Calculated properties

polar o-phase (Pca21) Hf0.5Zr0.5O2 (101) film with 8 layers of metal ions and vacuum on both sides, polar axis c, Hf and Zr in alternate planes, 1×2 cell, with 1 × (F⁻ added on the positive face and O replaced by F on the negative face) per 74 Å² cell by r²SCAN+rVV10 (remark: not checked against measurements) -> effective coordination number in cation layer 1 (counted from the polarization's positive face) 5.4, effective coordination number in cation layer 2 (counted from the polarization's positive face) 6.5, effective coordination number in cation layer 3 (counted from the polarization's positive face) 6.8, effective coordination number in cation layer 4 (counted from the polarization's positive face) 6.8, effective coordination number in cation layer 5 (counted from the polarization's positive face) 6.7, effective coordination number in cation layer 6 (counted from the polarization's positive face) 6.8
substrate-free HfO2 film 8 cation layers thick, cut parallel to the (111) plane of the monoclinic P21/c crystal, bare by r²SCAN+rVV10 (remark: not checked against measurements) -> effective coordination number in cation layer 1 (counted from the surface, mean of both faces) 5.6, effective coordination number in cation layer 2 (counted from the surface, mean of both faces) 6.7, effective coordination number in cation layer 3 (counted from the surface, mean of both faces) 6.7, effective coordination number in cation layer 4 (counted from the surface, mean of both faces) 6.8